At the r²SCAN+rVV10 level, the point defect V_O^× in chromium titanium oxide Cr2TiO4 (space group C2/c) (28-atom supercell) (remark: doubtful: it relaxed to a cell whose proportions differ from the given one's by over 8%) shows a total magnetization of the cell of 0.000 μB and a maximum atom-resolved spin moment of 3.156 μB.